CCSD(T)//ωB97X-D3(BJ) gives the dissociation of gaseous Co(C$_{2}$H$_{4}$) into Co and C$_{2}$H$_{4}$ (remark: not checked against measurements; a ground state's spin is unsure) a 0 K bond dissociation energy of 1.00 eV.
PBE0-D3(BJ)//ωB97X-D3(BJ) gives the gas-phase dissociation Ta(NEt)H3 → Ta(NEt)H2 + H (remark: not checked against measurements) a 0 K bond dissociation energy of 3.29 eV.
CCSD(T)//ωB97X-D3(BJ) predicts that the dissociation of gaseous In(SiH$_{3}$) into In and SiH$_{3}$ (remark: not checked against measurements) has a 0 K bond dissociation energy of 2.02 eV.
PBE0-D3(BJ)//ωB97X-D3(BJ) gives the gas-phase dissociation Sb(SiH3)3 → Sb(SiH3)2 + SiH3 (remark: not checked against measurements) a 0 K bond dissociation energy of 2.53 eV.
r2SCAN-D4//ωB97X-D3(BJ) predicts that the gas-phase dissociation FeCpH → FeH + Cp (remark: not checked against measurements) has a 0 K bond dissociation energy of 3.68 eV.
PBE0-D3(BJ)//ωB97X-D3(BJ) gives the gas-phase dissociation GeH2Me → GeHMe + H (remark: not checked against measurements) a 0 K bond dissociation energy of 2.39 eV.
B2GP-PLYP-D3(BJ)//ωB97X-D3(BJ) gives the gas-phase dissociation ZnMe2(OMe2) → ZnMe(OMe2) + CH3 (remark: not checked against measurements) a 0 K bond dissociation energy of 3.13 eV.
CCSD(T)//ωB97X-D3(BJ) gives the gas-phase dissociation BCl2(OiPr) → BCl2 + OiPr (remark: not checked against measurements) a 0 K bond dissociation energy of 5.96 eV.
PBE0-D3(BJ)//ωB97X-D3(BJ) gives S atom loss from gaseous VS$_{2}$ to form VS (remark: not checked against measurements) a 0 K bond dissociation energy of 3.83 eV.
r2SCAN-D4//ωB97X-D3(BJ) gives H atom loss from gaseous GeHF$_{2}$Cl to form GeF$_{2}$Cl (remark: not checked against measurements) a 0 K bond dissociation energy of 3.35 eV.
PBE0-D3(BJ)//ωB97X-D3(BJ) gives Cl atom loss from gaseous Ti(GeH$_{3}$)Cl$_{3}$ to form Ti(GeH$_{3}$)Cl$_{2}$ (remark: not checked against measurements) a 0 K bond dissociation energy of 4.18 eV.
r2SCAN-D4//ωB97X-D3(BJ) gives the gas-phase dissociation SnCl3(acac) → SnCl3 + acac (acac: acetylacetonato) (remark: not checked against measurements) a 0 K bond dissociation energy of 2.99 eV.
ωB97M-V//ωB97X-D3(BJ) gives Cl atom loss from gaseous TiHCl$_{2}$ to form TiHCl (remark: not checked against measurements) a 0 K bond dissociation energy of 4.58 eV.
CCSD(T)//ωB97X-D3(BJ) gives I atom loss from gaseous NiOI to form NiO (remark: not checked against measurements) a 0 K bond dissociation energy of 2.07 eV.
ωB97M-V//ωB97X-D3(BJ) predicts that Cl atom loss from gaseous NbCl$_{5}$(AsH$_{3}$) to form NbCl$_{4}$(AsH$_{3}$) (remark: not checked against measurements) has a 0 K bond dissociation energy of 2.76 eV.
ωB97M-V//ωB97X-D3(BJ) gives the gas-phase dissociation SnMe2(NH2)2 → SnMe2(NH2) + NH2 (remark: not checked against measurements) a 0 K bond dissociation energy of 3.22 eV.